Calculated properties

A (001) slab of Rb2TcBr2I4 (space group #12) (film thickness 12.6 Å) was studied in HISS, where its WF equals 6.08 eV.